near-interfacial V_O in an amorphous HfO2/In3GaZn2O8 bilayer, both layers amorphous, 1.2 Å into the amorphous HfO2 from interface 2, total charge +2, reaction: H in the O vacancy + H on a nearby anion → the vacancy + H2 | r²SCAN (remark: one path at one site in one model; an end point may not be fully relaxed; may include a change elsewhere in the stack; not checked against measurements) | reverse barrier: 0.43 eV
clean cubic TaN(100) in a distorted geometry, N atom (in C6H15NSi; bonded to 2 C and Si, and to Ta of the surface) of reacted SiH3(NiPr2) (split into C6H16NSi (on N and Ta) and H (on Ta)), areal coverage of 0.65 per square nanometer | r2SCAN+rVV10 (remark: the thin slab distorts; the surface is metastable, as it has a lower form; other products may be lower) | smallest bond length d(N–C): 1.51 Å | largest bond length d(N–C): 1.52 Å | internuclear distance of the nitrogen-silicon bond: 1.90 Å | interatomic distance of the N-Ta bond (adsorbate to substrate): 2.36 Å | height relative to the topmost heavy atom of the surface before adsorption: 1.9 Å
amorphous oxide of In and Zn in the atomic ratio 5:1, Zn atom (bonded to 4 O; 3.73 Å from the defect) at an O vacancy holding two H (charge 0; as two H on metals; the missing O was bonded to 3 In; nearest metals In at 2.0 Å, In at 2.1 Å, In at 2.3 Å, In at 2.8 Å and In at 3.3 Å) | r²SCAN (remark: such values missed their lab check; a learned potential made the glass) | zinc-67 quadrupolar coupling C_Q: -17.2 MHz | η (EFG): 0.35
ScRu6P4 in P-6m2, no. 187, after r2SCAN structural relaxation | r2SCAN+SOC | Fermi velocity averaged over the Fermi surface: 3.74 ×10⁵ m/s
GeSi3 in P-4m2, no. 115, Ag(Ge) center, ordered alloy, chemical potentials referenced to the elemental phases | rev-vdW-DF2 with HSE06 band edges (remark: not checked against measurements) | defect formation enthalpy with the Fermi energy at midgap: 2.41 eV | favoured charge state with the Fermi energy at the middle of the band gap: 0.00 e
oxidative addition reaction PtCl2(CO)2 + H2 → PtH2Cl2(CO)2 in the gas phase | ωB97M-V//ωB97X-D3(BJ) | Eckart transmission coefficient for the highest-energy transition state at 100 °C: 1.2 | Eckart transmission coefficient for the highest-energy transition state at 200 °C: 1.1 | Eckart transmission coefficient for the highest-energy transition state at 300 °C: 1.1 | Eckart transmission coefficient for the highest-energy transition state at 400 °C: 1.1
the reaction Mo((CH3)3CNH)(NH3)* → Mo((CH3)3CNH)(NH2)* + H* on Mo/N-terminated β-Mo2N(001) | rev-vdW-DF2 (remark: this method puts whole depositions too far uphill; the program warned about an electronic state) | reaction energy with each species adsorbed separately: -1.16 eV
the gas-phase reaction MoCpEt(CO)3 → MoCpH(CO)3 + C2H4 | ωB97M-V//PBE0-D3(BJ) (remark: not checked against measurements) | ΔH_298K for the reaction: 46.7 kJ/mol | ΔGr at 298 K and 1 bar: -5 kJ/mol | ΔGr at 500 K and 1 bar: -40 kJ/mol | ΔGr at 700 K and 1 bar: -75 kJ/mol